First-principles data

formula; system; theory; remark; result
amorphous Ta2O5 surface with an OH density of 4.7 nm⁻²; "reaction [C2H5O]* + HfCl4 → Cl* + [C2H5O]HfCl3 at a full inhibitor layer of ethanol (bound by EtOH + OH* → C2H5O* + H2O; 4.7 per nm²), less one molecule per cell,, 1.27 nm² cell"; HSE06-D3(BJ)//r2SCAN+rVV10; "not checked against measurements; one patch of a glass that a learned potential made; the slab has a lower form"; "ΔEr for forming the adsorbed products from the non-interacting reactants -1.44 eV; reaction energy to the fully separated products, referenced to the separated reactants 0.05 eV"
CCHO on Mo(321); -; rev-vdW-DF2; -; "Bader charge on the adsorbate (net) -1.62 e; work function change upon adsorption at one adsorbate per 1.11 nm² 0.06 eV; wavenumber of the stiffest harmonic adsorbate mode 2991 1/cm"